rev-vdW-DF2//r2SCAN+rVV10 gives the reaction Zr(CF3COO)* + 3 F* → Zr vacancy + ZrF3(CF3COO)(g) at a top Zr atom (originally bonded to 6 F; already out on the surface, 6.4 Å from its lattice site) on ZrO₂(1̄11) (monoclinic, fluorinated surface, 18.0 F/nm²) (rebuilt surface, 1.33 nm² simulation cell) (remark: not checked against measurements; a state may be metastable; the surface has many rebuilt forms, and lower ones may exist; the surface is metastable, as it has a lower form) a desorption energy (E_des) of the etch product of 2.47 eV.

ωB97M-V//r2SCAN+rVV10 predicts that the reaction Sc(SCH3)2* + F* → Sc vacancy + ScF(SCH3)2(g) at a top Sc atom (originally bonded to 5 F) on 5-fold site on the ScF₃(100) surface (simulation cell with a 1.62 nm² cross-section parallel to the surface) (remark: not checked against measurements; a state may be metastable; includes a rearrangement of the surface; the vacancy's form may be peculiar to r2SCAN+rVV10) has a desorption energy (E_des) of the etch product of 6.02 eV.

r2SCAN+rVV10 gives the reaction Y(CH3COO)3* + 3 H* (on O) → Y vacancy holding 3 H + Y(CH3COO)3(g) at a top Y atom (originally bonded to 5 O) on bare bixbyite Y2O3(111) (1.94 nm² cell) (remark: not checked against measurements; a state may be metastable) a desorption energy (E_des) of the etch product of 6.68 eV.

HSE06-D3(BJ)//r2SCAN+rVV10 predicts that the reaction Cu(SCH3)2* → Cu vacancy + Cu(SCH3)2(g) at a top Cu atom (originally bonded to 4 Cl) on CuCl2(001) (1.67 nm² cell) (remark: not checked against measurements; a lower magnetic state may exist; its electronic state is in doubt) has a desorption energy (E_des) of the etch product of 4.30 eV.

HSE06-D3(BJ)//r2SCAN+rVV10 gives the reaction Si(OCH3)4* + 4 H* (on O) → Si vacancy holding 4 H + Si(OCH3)4(g) at a top Si atom (originally bonded to 4 O) on amorphous SiO₂ with 1.4 free OH per nm² (simulation cell with a 1.45 nm² cross-section parallel to the surface) (remark: not checked against measurements; a state may be metastable; another Si also takes a fifth neighbour, which the equation doesn't show; one patch of a glass that a learned potential made; the site is in a strained three-membered ring; the surface is metastable, as it has a lower form) a desorption energy (E_des) of the etch product of 1.78 eV.

RPBE//r2SCAN+rVV10 gives the reaction Ti(NH3)2* + 4 F* → Ti vacancy + TiF4(NH3)2(g) at a top Ti atom (originally bonded to 4 O and 2 F) on anatase TiO₂(101) covered with 10.3 F per nm² (simulation cell with a 1.16 nm² cross-section parallel to the surface) (remark: not checked against measurements; a state may be metastable) a desorption energy (E_des) of the etch product of 0.83 eV.

rev-vdW-DF2//r2SCAN+rVV10 predicts that the reaction Zr(OiPr)* + 3 F* → ZrF3(OiPr)(g) at the added Zr atom (originally bonded to 6 F) on β-ZrF4(100) with one added ZrF4 unit (1.54 nm² cell) (remark: not checked against measurements) has a desorption energy (E_des) of the etch product of 1.56 eV.

RPBE//r2SCAN+rVV10 gives the reaction Hf(CH3CN)2* + 4 F* → Hf vacancy + HfF4(CH3CN)2(g) at a top Hf atom (originally bonded to 6 F) on HfF4(100) (1.52 nm² cell) (remark: not checked against measurements; a state may be metastable) a desorption energy (E_des) of the etch product of 0.84 eV.